Crystal	Symmetry	Functional	Remark	Direction-averaged hole mass mh (harmonic mean) [m0]
Al2GaInN4	I-4, no. 82	PBEsol	doubtful	0.507